DFT results

Cs4HBr3 (Cmmm) by MS2 (remark: doubtful: it includes the strain energy of another functional's geometry) → ΔE_f -1.51 eV/atom
LaPdGeP (P4/nmm), (100) surface, 10.4 Å film by r2SCAN+SOC → calculated VBM–CBM gap 0.00 eV
YbNiAl (P-62m), (10-10) surface, 17.1 Å film by BEEF-vdW (remark: doubtful: it includes the strain energy of another functional's geometry) → surface energy 1.13 J m⁻²
V5Sb4 (I4/m), Nb substituting for vanadium (12-fold site), substituted fraction x = 1/15 by OFR2 → D(E) averaged from about 0.4 eV below to about 0.4 eV above E_F 0.737 states/eV per atom
CaMg6VO8 (P4/mmm), neutral missing Mg atom (site 1 of 3), 32-atom supercell, elemental reference states by r2SCAN (remark: doubtful: the run may have ended in a false, metastable or unconverged electronic or spin state) → defect formation enthalpy ΔH_f 5.08 eV
C54 TiSi2, Cd substituting for Si, Cd doping level: 25% by r2SCAN → lattice constant a 4.982 angstrom, b-axis lattice constant 8.478 angstrom, lattice parameter c 8.898 angstrom, mean dopant–neighbour distance over the 10 closest atoms 2.776 angstrom, relative variation of the volume per atom 12.14 %
MgAu6Zn5 (C2/m) by BEEF-vdW → D(E) averaged from about 0.4 eV below to about 0.4 eV above E_F 0.240 states/eV per atom
MgNi (P6_3/mmc), (10-10)-oriented surface, slab thickness = 12.9 Å by r2SCAN → surface energy 1.55 J m⁻²
GaAl2P3 (P31m), (10-10)-oriented surface, slab thickness = 5.8 Å by HSE06 → surface energy 0.88 J m⁻²
ZrAu2 (I4/mmm) by r2SCAN → ΔE_f -0.64 eV/atom
WPd2 (Immm), (100)-oriented surface, slab thickness = 6.9 Å by r2SCAN+SOC → D(E) averaged from about 0.2 eV below to about 0.2 eV above E_F 0.792 states/eV per atom
Pd5Ag7 (C2/m), (100)-oriented surface, slab thickness = 19.3 Å by PBEsol → electron work function 4.97 eV
CsNaC2 (Pbcm), neutral H interstitial, 32-atom cell by r2SCAN+D3(BJ) → net spin magnetic moment per cell 1 Bohr magnetons, largest on-site spin moment 0.069 Bohr magnetons
BaAgSi (P213) by r2SCAN → D(E) averaged from about 0.4 eV below to about 0.4 eV above E_F 0.502 states/eV per atom
Cr3N2, (0001) film, about 7 Å thick by PBEsol+DMFT → largest paramagnetic-state d-shell local moment at long times 0.577 Bohr magnetons, instantaneous d-shell moment (maximum over sites) 2.081 Bohr magnetons, ratio of the quasiparticle effective mass to the band mass 1.613
HfSTe (P2/m), atomically thin sheet, 1-layer by rVV10 → ΔE_f -1.11 eV/atom
CoPdZn2 (P4/mmm) by GAM → D(E) averaged from about 0.2 eV below to about 0.2 eV above E_F 0.672 states/eV per atom, ⟨v_F⟩ 2.786 10⁵ m/s
ScMnFe4 (F-43m), Mo substituting for Fe, Mo doping level: 25% by PBEsol+DMFT → largest paramagnetic-state d-shell local moment at long times 3.586 Bohr magnetons, instantaneous d-shell moment (maximum over sites) 3.746 Bohr magnetons
LiBaP (P6_3/mmc), neutral missing P atom, 24-atom supercell, elemental reference states by SevenNet-0 (machine-learned potential) → defect formation enthalpy ΔH_f 2.63 eV
NiAu4Zn3 (P4/mmm), (110)-oriented surface, slab thickness = 8.8 Å by HSE06 (remark: doubtful) → D(E) averaged from about 0.2 eV below to about 0.2 eV above E_F 0.268 states/eV per atom
Rb3NaAu2BiSb (Pm) by PBEsol → calculated VBM–CBM gap 0.74 eV
Mn2ZrGe2, thin film exposing the (100) face, ~8 Å thick, indexed on the ordered crystal's axes, outermost Mn replaced by Ni by HSE06 (remark: doubtful) → electron work function 4.40 eV
ScAgTe2 (R3m), neutral Te vacancy (4-fold site), 28-atom cell by HSE06 → calculated largest eigenvalue gap in the neighborhood of the Fermi level 1.199 eV, calculated gap between the highest occupied and lowest unoccupied levels 1.199 eV
Zr3Se2 (I4/mmm), (100) surface, 7.3 Å film by PBEsol → calculated VBM–CBM gap 0.00 eV